First-principles data

Within DFT-PBEsol, HfTiNbVN4 (P2/m) is found to have a N(E) within ~0.2 eV of E_F of 0.469 states/eV per atom, a DOS spin polarization near E_F of 1.89 % and a maximum local spin moment of 0.552 μB.